First-principles data

formula  system  functional  remark  log10 of the equilibrium fractional coverage by the intact molecule, ignoring reactions (250 °C)
bare Ru(0001) slab  bis(ethylcyclopentadienyl)ruthenium adsorbed on a full inhibitor layer of pyridine (bound by pyridine → pyridine*; 2.5 per nm²), less one molecule per cell,, 1.57 nm² cell, gas at 10 Pa  transition-state theory on rev-vdW-DF2//r2SCAN+rVV10  not checked against measurements; with estimated vibrations  -5.0
amorphous SiO2 with 4.1 OH per nm²  (cyclopentadienyl)tris(dimethylamido)hafnium adsorbed on a full inhibitor layer of trimethoxy(propyl)silane (bound by Si(nPr)(OMe)3 + H* → SiC5H13O2* + CH4O; 2.8 per nm²), 1.45 nm² cell, gas at 10 Pa  transition-state theory on r2SCAN+rVV10  not checked against measurements; one patch of a glass that a learned potential made; the slab has a lower form; with estimated vibrations  -9.5
amorphous HfO2 with 6.7 OH per nm²  methoxo(methyl)bis(methylcyclopentadienyl)hafnium adsorbed on a full inhibitor layer of aniline (bound by aniline + OH* → C6H6N* + H2O; 4.2 per nm²), 1.19 nm² cell, gas at 10 Pa  transition-state theory on r2SCAN+rVV10  not checked against measurements; one patch of a glass that a learned potential made; with estimated vibrations  -8.0
bare Cu(111)  1-hexene adsorbed, 0.88 nm² cell, gas at 10 Pa  transition-state theory on r2SCAN+rVV10  -  -4.5